Computed values

MoSi2 in I4/mmm, dissolved Ge, rich limits set by the pure elements or spontaneous vacancies, ignoring other compounds | optB86b-vdW on r2SCAN geometries (remark: not checked against measurements; may not be converged with the cell's size; a lower, disordered structure isn't counted; this route is in doubt) | equilibrium activation energy of diffusion as an interstitial, from its most stable site (Mo-rich): 6.57 eV | equilibrium activation energy of diffusion as an interstitial, from its most stable site (Si-rich): 5.88 eV
WSi₂ in No. 139, solute Li atoms, element-rich limits at μ_i = μ_i(pure element) or where a vacancy formation energy reaches zero, other compounds neglected | optB86b-vdW on r2SCAN geometries (remark: not checked against measurements; may not be converged with the cell's size; this route is in doubt) | equilibrium activation energy of diffusion as an interstitial, from its most stable site (W-rich): 5.40 eV | equilibrium activation energy of diffusion as an interstitial, from its most stable site (Si-rich): 4.94 eV
CoSi₂ in No. 225, solute W atoms, element-rich limits at μ_i = μ_i(pure element) or where a vacancy formation energy reaches zero, other compounds neglected | r2SCAN (remark: not checked against measurements) | equilibrium activation energy of diffusion as an interstitial, from its most stable site (Co-rich): 3.61 eV | equilibrium activation energy of diffusion as an interstitial, from its most stable site (Si-rich): 3.15 eV
TiSi₂ in No. 70, solute Ta atoms, element-rich limits at μ_i = μ_i(pure element) or where a vacancy formation energy reaches zero, other compounds neglected | r2SCAN (remark: not checked against measurements; a lower, disordered structure isn't counted; this route is in doubt) | equilibrium activation energy of diffusion as an interstitial, from its most stable site (Ti-rich): 4.17 eV | equilibrium activation energy of diffusion as an interstitial, from its most stable site (Si-rich): 5.76 eV
NbC in No. 225, solute Cu atoms, element-rich limits at μ_i = μ_i(pure element) or where a vacancy formation energy reaches zero, other compounds neglected | optB86b-vdW on r2SCAN geometries (remark: not checked against measurements; this route is in doubt) | equilibrium activation energy of diffusion as an interstitial, from its most stable site (Nb-rich): 5.55 eV | equilibrium activation energy of diffusion as an interstitial, from its most stable site (C-rich): 5.43 eV
TiN in Fm-3m, dissolved Cu, rich limits set by the pure elements or spontaneous vacancies, ignoring other compounds | RPBE on r2SCAN geometries (remark: not checked against measurements) | equilibrium activation energy of diffusion as an interstitial, from its most stable site (Ti-rich): 5.10 eV | equilibrium activation energy of diffusion as an interstitial, from its most stable site (N-rich): 6.86 eV
TaC in Fm-3m, dissolved Ni, rich limits set by the pure elements or spontaneous vacancies, ignoring other compounds | RPBE on r2SCAN geometries (remark: not checked against measurements) | equilibrium activation energy of diffusion as an interstitial, from its most stable site (Ta-rich): 5.12 eV | equilibrium activation energy of diffusion as an interstitial, from its most stable site (C-rich): 4.99 eV
HfN in No. 225, solute Al atoms, element-rich limits at μ_i = μ_i(pure element) or where a vacancy formation energy reaches zero, other compounds neglected | r2SCAN (remark: not checked against measurements) | equilibrium activation energy of diffusion as an interstitial, from its most stable site (Hf-rich): 9.81 eV | equilibrium activation energy of diffusion as an interstitial, from its most stable site (N-rich): 10.70 eV
Ta₄N₅ in No. 87, solute Co atoms, element-rich limits at μ_i = μ_i(pure element) or where a vacancy formation energy reaches zero, other compounds neglected | optB86b-vdW on r2SCAN geometries (remark: not checked against measurements; this route is in doubt) | equilibrium activation energy of diffusion as an interstitial, from its most stable site (Ta-rich): 5.46 eV | equilibrium activation energy of diffusion as an interstitial, from its most stable site (N-rich): 5.74 eV
TaSi₂ in No. 180, solute Co atoms, element-rich limits at μ_i = μ_i(pure element) or where a vacancy formation energy reaches zero, other compounds neglected | r2SCAN (remark: not checked against measurements) | equilibrium activation energy of diffusion as an interstitial, from its most stable site (Ta-rich): 3.72 eV | equilibrium activation energy of diffusion as an interstitial, from its most stable site (Si-rich): 3.07 eV
Mo₂C in No. 60, solute W atoms, element-rich limits at μ_i = μ_i(pure element) or where a vacancy formation energy reaches zero, other compounds neglected | r2SCAN (remark: not checked against measurements; this route is in doubt) | equilibrium activation energy of diffusion as an interstitial, from its most stable site (Mo-rich): 6.90 eV | equilibrium activation energy of diffusion as an interstitial, from its most stable site (C-rich): 7.16 eV
MoP in No. 187, solute Cu atoms, element-rich limits at μ_i = μ_i(pure element) or where a vacancy formation energy reaches zero, other compounds neglected | PBEsol on r2SCAN geometries (remark: not checked against measurements) | equilibrium activation energy of diffusion as an interstitial, from its most stable site (Mo-rich): 4.15 eV | equilibrium activation energy of diffusion as an interstitial, from its most stable site (P-rich): 4.35 eV